Relaxed structures from a DFT study of interstitial O near the interface of SiO2 on the polar faces of 4H-SiC

They can include metastable forms and reference structures, such as a clean host or a free molecule. Learned potentials proposed many of the starting structures, and made any amorphous part.

A periodic cell (C182H16O127Si240, charge +1, net moment 1 μB), relaxed in HSE06:
565
Lattice="10.6704 11.089 0 -11.524 11.089 0 -0.8096 0.6209 25.9901" pbc="T T T"
C 4.096 4.599 0.452
C 3.641 15.713 0.515
C -7.921 7.616 0.633
C 3.183 7.611 0.61
C -6.569 12.705 0.637
C 0.987 5.285 0.7
C -4.933 6.852 0.714
C 6.167 6.85 0.695
C -2.811 9.018 0.713
C 8.282 9.024 0.705
C -3.542 12.119 0.736
C 7.545 12.128 0.743
C 4.517 12.713 0.662
C 0.553 16.38 0.73
C 1.899 2.37 0.762
C -1.075 3.044 0.799
C -1.906 6.055 0.815
C 0.193 8.281 0.811
C -5.778 9.803 0.785
C 5.315 9.809 0.788
C -8.768 10.553 0.764
C 2.331 10.551 0.769
C -0.659 11.189 0.78
C 10.434 11.196 0.774
C 1.473 13.459 0.774
C -1.493 14.127 0.798
C -4.466 14.959 0.767
C 6.614 14.97 0.794
C -2.327 17.146 0.807
C -0.236 19.372 0.81
Si 2.796 5.808 1.082
Si -7.874 13.963 1.21
Si 3.211 13.979 1.245
Si 2.333 16.933 1.178
Si -6.214 8.075 1.337
Si 4.889 8.075 1.322
Si 1.911 8.812 1.324
Si -4.051 10.314 1.277
Si 7.044 10.319 1.276
Si -4.909 13.248 1.345
Si -5.763 16.196 1.265
Si 5.315 16.209 1.304
Si -3.659 18.402 1.345
Si 1.477 19.9 1.347
Si 0.617 3.568 1.381
Si -2.352 4.308 1.401
Si -0.218 6.571 1.42
Si -3.238 7.312 1.358
Si -1.107 9.492 1.39
Si -7.049 11.029 1.358
Si 4.046 11.035 1.373
Si -10.055 11.74 1.384
Si 1.043 11.742 1.392
Si 6.178 13.256 1.364
Si 0.194 14.66 1.394
Si -2.767 15.396 1.39
Si -0.642 17.666 1.44
Si -1.534 20.582 1.38
Si -1.877 12.444 1.506
Si 9.215 12.446 1.505
C 2.829 5.767 2.999
C -7.875 13.955 3.141
C 2.331 16.925 3.13
C -3.207 7.31 3.241
C -6.212 8.062 3.22
C 4.888 8.061 3.214
C 1.918 8.776 3.239
C -4.053 10.301 3.196
C 7.04 10.307 3.195
C -7.049 11.019 3.238
C -4.911 13.224 3.232
C 6.174 13.234 3.248
C 3.202 13.979 3.172
C -5.762 16.173 3.171
C 5.308 16.193 3.204
C -3.639 18.401 3.23
C 1.484 19.888 3.234
C 0.632 3.601 3.265
C -2.348 4.355 3.275
C -0.186 6.563 3.301
C -1.088 9.512 3.277
C 4.039 11.022 3.254
C -10.047 11.749 3.263
C 1.053 11.743 3.271
C -1.909 12.467 3.34
C 9.182 12.472 3.339
C 0.205 14.69 3.269
C -2.769 15.434 3.261
C -0.64 17.656 3.292
C -1.519 20.606 3.261
Si 1.586 6.988 3.578
Si 2.372 4.077 3.775
Si 4.499 6.313 3.775
Si -4.503 8.565 3.84
Si 6.603 8.566 3.832
Si -8.325 12.244 3.848
Si -6.192 14.455 3.829
Si 1.923 15.21 3.828
Si -4.061 16.672 3.842
Si 4.026 17.423 3.829
Si 0.218 1.885 3.921
Si -0.637 4.837 3.899
Si -3.656 5.59 3.862
Si -1.51 7.804 3.905
Si -7.485 9.296 3.865
Si 3.615 9.293 3.872
Si 0.62 10.02 3.898
Si -2.368 10.747 3.907
Si 8.731 10.745 3.901
Si -5.344 11.506 3.86
Si 5.75 11.511 3.868
Si 2.764 12.263 3.866
Si -0.207 12.982 3.928
Si -3.212 13.714 3.889
Si 7.879 13.717 3.896
Si 4.888 14.471 3.852
Si -1.065 15.928 3.893
Si 1.077 18.156 3.853
Si -1.935 18.889 3.886
Si 0.196 21.107 3.88
O 1.974 6.634 5.224
C 2.378 4.051 5.703
C 4.536 6.311 5.696
C -4.539 8.574 5.738
C 6.586 8.565 5.731
C -8.333 12.233 5.75
C -6.195 14.455 5.732
C 1.921 15.217 5.738
C -4.049 16.68 5.734
C 4.024 17.43 5.732
C 1.067 18.164 5.748
C 0.203 1.902 5.793
C -0.648 4.869 5.782
C -3.662 5.598 5.754
C -1.601 7.842 5.786
C -7.499 9.298 5.758
C 3.586 9.294 5.772
C 0.582 10.117 5.792
C -2.389 10.769 5.785
C 8.722 10.756 5.78
C -5.357 11.502 5.752
C 5.741 11.504 5.759
C 2.756 12.267 5.769
C -0.235 13.019 5.8
C -3.223 13.724 5.769
C 7.871 13.722 5.775
C 4.887 14.469 5.75
C -1.073 15.948 5.77
C -1.939 18.901 5.767
C 0.19 21.119 5.773
C 1.158 7.394 6.035
Si 2.958 5.661 6.342
Si 0.648 3.628 6.38
Si -2.381 4.36 6.383
Si -3.293 7.34 6.377
Si -6.231 8.066 6.375
Si 4.887 8.06 6.369
Si -1.116 9.56 6.417
Si -4.094 10.28 6.401
Si 7.015 10.278 6.398
Si -7.057 11.009 6.389
Si 4.038 11.036 6.401
Si -10.042 11.753 6.401
Si 1.041 11.817 6.42
Si -1.947 12.495 6.391
Si 9.152 12.484 6.388
Si -4.927 13.216 6.375
Si 6.157 13.227 6.383
Si -7.882 13.925 6.379
Si 3.189 13.988 6.396
Si 0.216 14.737 6.386
Si -2.778 15.448 6.371
Si -5.732 16.174 6.351
Si 5.296 16.199 6.368
Si 2.334 16.935 6.387
Si -0.642 17.674 6.371
Si -3.655 18.418 6.357
Si 1.475 19.888 6.39
Si -1.515 20.623 6.399
Si -0.415 6.597 6.474
Si 1.88 8.997 6.5
C 0.643 3.635 8.25
C 2.734 5.869 8.2
C -2.793 15.452 8.247
C -5.795 16.203 8.23
C 5.292 16.206 8.249
C -0.643 17.68 8.245
C -3.666 18.427 8.23
C -2.376 4.364 8.258
C -0.271 6.593 8.315
C -3.26 7.34 8.251
C -6.223 8.07 8.269
C 4.881 8.068 8.256
C -9.197 8.803 8.278
C -1.1 9.55 8.295
C -4.092 10.286 8.29
C 7.01 10.284 8.286
C -7.066 11.024 8.284
C 4.03 11.032 8.295
C -10.047 11.765 8.287
C 1.046 11.785 8.308
C -1.951 12.489 8.26
C 9.147 12.486 8.256
C -4.944 13.217 8.255
C 6.151 13.22 8.263
C -7.91 13.974 8.273
C 3.184 13.982 8.293
C 0.215 14.731 8.262
C 2.328 16.937 8.283
C -1.517 20.631 8.28
C 1.894 8.859 8.351
Si -4.53 14.946 8.834
Si 6.555 14.95 8.843
Si -2.363 17.21 8.823
Si -1.064 3.111 8.85
Si 1.028 5.355 8.896
Si -1.982 6.118 8.871
Si -4.953 6.838 8.902
Si -7.918 7.572 8.921
Si 3.181 7.593 8.902
Si 0.174 8.325 8.936
Si -2.817 9.054 8.917
Si -5.796 9.787 8.927
Si 5.305 9.793 8.924
Si -8.769 10.527 8.915
Si -11.765 11.271 8.907
Si -0.67 11.283 8.922
Si -3.652 12.012 8.921
Si 7.444 12.012 8.919
Si -6.64 12.74 8.94
Si 4.455 12.752 8.95
Si -9.616 13.492 8.92
Si 1.479 13.511 8.939
Si -1.484 14.203 8.854
Si -7.489 15.698 8.897
Si 3.601 15.705 8.926
Si 0.621 16.446 8.916
Si -5.36 17.925 8.883
Si -0.234 19.397 8.902
Si -3.231 20.14 8.902
Si 2.33 10.57 8.965
C -1.05 3.101 10.707
C -1.959 6.125 10.703
C -1.475 14.189 10.711
C -4.546 14.942 10.679
C 6.548 14.941 10.69
C -2.367 17.216 10.668
C 1.047 5.354 10.803
C -4.944 6.837 10.793
C -7.912 7.575 10.823
C 3.183 7.574 10.804
C 0.182 8.307 10.81
C -2.811 9.051 10.807
C -5.795 9.79 10.828
C 5.302 9.791 10.824
C -8.775 10.531 10.8
C 2.324 10.548 10.834
C -11.77 11.281 10.795
C -0.674 11.284 10.809
C -3.65 12.018 10.827
C 7.447 12.018 10.825
C -9.621 13.506 10.82
C 1.476 13.512 10.84
C -7.498 15.711 10.798
C 3.605 15.705 10.828
C 0.619 16.44 10.822
C -5.364 17.926 10.774
C -0.239 19.391 10.788
C -3.234 20.14 10.792
C -6.649 12.746 10.863
C 4.449 12.748 10.875
Si -2.376 4.354 11.105
Si -2.796 15.45 11.09
Si -5.334 5.098 11.397
Si 2.755 5.854 11.445
Si -0.27 6.568 11.403
Si -3.233 7.307 11.407
Si -9.208 8.806 11.419
Si 1.89 8.811 11.424
Si -1.096 9.554 11.41
Si -4.086 10.287 11.447
Si 7.015 10.286 11.44
Si -10.058 11.77 11.404
Si 1.036 11.782 11.427
Si -5.759 16.189 11.376
Si -0.691 17.658 11.397
Si -3.647 18.394 11.383
Si -1.516 20.638 11.393
Si -1.515 1.431 11.456
Si 0.599 3.629 11.451
Si -6.207 8.068 11.472
Si 4.894 8.066 11.458
Si -7.082 11.004 11.481
Si 4.021 11.01 11.496
Si -1.944 12.524 11.462
Si -4.923 13.26 11.45
Si 6.174 13.259 11.459
Si -7.93 13.997 11.49
Si 3.169 14 11.511
Si 0.17 14.722 11.465
Si 2.331 16.94 11.459
C -2.365 4.336 12.825
C -2.792 15.432 12.812
C -5.285 5.085 13.273
C 2.778 5.865 13.344
C -0.292 6.535 13.299
C -3.206 7.274 13.294
C -9.227 8.802 13.29
C 1.873 8.802 13.294
C -1.089 9.565 13.273
C -4.085 10.286 13.332
C 7.014 10.285 13.324
C -10.054 11.774 13.257
C 1.041 11.777 13.276
C -5.716 16.175 13.253
C -0.72 17.627 13.294
C -3.631 18.363 13.274
C -1.514 20.652 13.259
C -1.519 1.456 13.428
C 0.559 3.632 13.399
C -6.185 8.062 13.409
C 4.912 8.06 13.396
C -7.085 10.987 13.4
C 4.016 10.987 13.412
C -1.949 12.549 13.435
C -4.91 13.273 13.376
C 6.189 13.271 13.387
C -7.948 14.019 13.448
C 0.128 14.723 13.414
C 2.351 16.954 13.361
C 3.15 14.017 13.468
Si -0.909 4.795 13.847
Si -3.465 5.438 13.799
Si -1.34 15.889 13.844
Si -3.895 16.531 13.783
Si -1.936 18.909 13.84
Si -2.747 2.882 13.883
Si -6.549 6.304 13.926
Si 4.548 6.303 13.912
Si 1.416 7.076 13.892
Si -1.509 7.819 13.851
Si -10.486 10.053 13.879
Si 0.612 10.053 13.89
Si -2.377 10.782 13.937
Si 8.723 10.778 13.927
Si -3.178 13.978 13.873
Si 0.986 18.167 13.895
Si 0.22 1.879 13.988
Si 2.24 4.203 14.031
Si -4.442 8.533 13.969
Si 6.658 8.531 13.954
Si -7.551 9.221 14.034
Si 3.551 9.22 14.035
Si -5.362 11.526 13.966
Si 5.739 11.523 13.972
Si -8.37 12.244 13.955
Si 2.729 12.243 13.97
Si -0.211 12.971 14.003
Si -6.183 14.51 13.951
Si 4.916 14.509 13.967
Si 1.812 15.293 14.047
C -2.38 4.409 15.139
C -2.819 15.505 15.128
H 1.264 7.142 15.339
H 0.823 18.24 15.341
O 4.788 6.164 15.537
O -1.563 7.949 15.479
O -10.433 10.224 15.521
O 0.667 10.219 15.532
O -1.994 19.036 15.468
O 0.423 1.666 15.646
O 1.986 4.494 15.643
O -6.307 6.166 15.552
O -4.11 8.569 15.596
O 6.984 8.563 15.582
O -7.783 8.945 15.648
O 3.324 8.938 15.649
O -2.369 10.518 15.565
O 8.728 10.513 15.555
O -5.468 11.542 15.579
O 5.638 11.534 15.586
O -8.579 12.129 15.583
O 2.519 12.123 15.598
O -6.02 14.724 15.578
O 5.081 14.724 15.594
O -0.005 12.752 15.66
O 1.556 15.58 15.66
Si -2.614 9.008 16.132
Si -3.045 20.093 16.121
H -2.395 4.451 16.224
Si -10 11.641 16.214
Si 1.096 11.637 16.225
H -2.839 15.547 16.212
Si -6.347 16.007 16.51
Si 4.751 16.008 16.522
H -0.705 1.775 17.084
Si 2.391 5.139 17.083
O 2.435 6.753 17.082
Si -8.029 8.25 17.109
Si 3.074 8.246 17.11
Si -5.307 11.839 17.145
H -1.128 12.859 17.088
Si 1.964 16.23 17.096
O 2.006 17.844 17.084
Si 5.79 11.839 17.151
O -4.078 12.866 17.324
O 7.019 12.865 17.328
O -7.655 15.662 17.39
O 3.443 15.666 17.403
O -5.263 16.367 17.644
O -4.835 5.28 17.656
O -2.347 8.947 17.697
O -6.641 12.543 17.747
O 4.456 12.551 17.746
O -2.781 20.032 17.687
O -6.57 8.19 17.785
O 4.53 8.186 17.792
O -9.878 11.496 17.812
O 1.218 11.494 17.823
O -1.083 1.551 17.942
O -5.028 10.404 17.852
O 6.062 10.406 17.864
O -1.51 12.637 17.945
O -9.023 9.101 18.06
O 2.08 9.1 18.059
O 1.495 4.586 18.309
O 1.075 15.684 18.33
Si -2.92 13.247 18.383
Si 8.178 13.247 18.385
O -2.388 3.78 18.511
O -2.814 14.869 18.506
Si -5.525 9.07 18.629
Si 5.571 9.069 18.64
O -2.156 6.48 18.712
O -2.583 17.568 18.707
Si -2.715 7.986 18.937
Si -9.625 10.324 18.932
Si 1.475 10.318 18.937
Si -3.141 19.075 18.933
O -4.325 8.072 19.039
O -4.751 19.161 19.044
Si -6.98 13.305 19.139
Si 4.118 13.307 19.142
Si -5.656 16.127 19.239
Si -5.228 5.039 19.251
O -8.542 13.692 19.258
O 2.557 13.694 19.27
O -6.054 14.576 19.404
O 5.045 14.576 19.414
Si -2.41 5.073 19.487
Si -2.837 16.162 19.482
Si 1.877 3.707 19.63
Si 1.455 14.8 19.648
H -6.276 5.938 19.725
O 0.068 10.008 19.652
H -6.704 17.027 19.711
O -0.362 21.112 19.652
O -3.348 12.548 19.778
O 7.751 12.547 19.78
O -6.243 9.563 19.973
O 4.854 9.556 19.988
O -3.884 5.227 20.134
O -4.314 16.316 20.124
O 0.524 3.007 20.175
O -8.592 10.662 20.155
O 2.506 10.658 20.161
O 0.099 14.099 20.186
O -2.057 8.592 20.267
O -6.576 12.259 20.292
O 4.525 12.254 20.287
O -2.477 19.682 20.259
O -1.318 4.849 20.649
O -1.748 15.939 20.647
Si -7.044 10.767 20.662
Si 4.054 10.766 20.668
Si -1.005 9.683 20.812
Si -1.432 20.775 20.812
O 2.435 4.654 20.851
O 2.013 15.738 20.876
Si -0.513 3.594 21.283
O -1.838 10.976 21.309
O 9.249 10.971 21.315
Si -2.842 12.249 21.274
Si 8.252 12.249 21.279
Si -0.943 14.688 21.289
O -1.548 2.455 21.736
O -1.98 13.546 21.737
O 1.062 6.69 21.757
O 0.643 17.782 21.763
O -0.235 9.006 22.068
O -0.661 20.095 22.066
Si 1.664 5.236 22.156
O -6.571 10.664 22.21
O 4.522 10.68 22.218
O -4.163 12.008 22.201
O 6.929 12.024 22.207
Si 1.234 16.327 22.174
O 0.423 4.211 22.477
O -0.013 15.306 22.485
Si 0.202 7.626 22.754
Si -0.22 18.719 22.759
Si -5.458 11.501 23.052
Si 5.63 11.523 23.06
O -1.119 6.786 23.216
O -1.536 17.872 23.22
O 2.563 5.478 23.482
O 2.113 16.572 23.514
O -6.279 12.623 23.842
O 4.806 12.648 23.847
O 1.159 7.91 24.039
O 0.73 19.006 24.046
O -2.278 4.457 24.124
O -2.676 15.539 24.126
O -7.359 14.764 24.196
O 3.706 14.782 24.248
O -1.334 2.031 24.337
O -6.016 5.985 24.329
O -7.151 8.181 24.288
O -4.404 8.226 24.31
O 3.95 8.174 24.266
O -8.705 10.112 24.347
O 2.397 10.115 24.339
O -4.915 10.625 24.285
O 6.173 10.646 24.294
O -11.088 11.251 24.347
O -1.742 13.109 24.338
O -6.417 17.076 24.294
O -4.83 19.333 24.292
O -2.369 10.362 24.363
O 0.013 11.232 24.355
O -8.884 12.668 24.375
O 2.209 12.67 24.388
O -2.803 21.466 24.354
Si -1.506 5.866 24.476
Si -1.917 16.956 24.485
Si -7.803 16.237 24.566
Si 3.258 16.255 24.616
Si -7.422 13.275 24.741
Si -5.772 7.505 24.836
Si 5.335 7.507 24.813
Si -8.648 8.557 24.772
Si 2.456 8.559 24.751
Si -3.768 9.658 24.845
Si 7.324 9.673 24.839
Si 3.665 13.285 24.764
Si -9.587 11.319 24.911
Si 1.513 11.316 24.913
Si -1.452 11.616 24.905
Si 9.642 11.628 24.9
Si -2.299 3.116 25.064
Si -2.706 14.198 25.064
O -0.099 5.634 25.29
O -0.512 16.745 25.311
O -2.519 6.763 25.377
O -4.051 13.21 25.353
O 7.025 13.227 25.359
O -2.955 17.843 25.367
H 0.998 2.997 25.658
H -0.646 8.863 25.707
H -6.613 10.432 25.683
H 4.476 10.449 25.686
H 0.582 14.088 25.67
H -5.236 15.56 25.664
H 5.834 15.579 25.69
H -1.065 19.948 25.706
